DFT results

crystal & space group & functional & formation energy from the elements [eV atom⁻¹] \\
\hline
Ta2VRe & Fm-3m, #225 & r²SCAN & -0.31 \\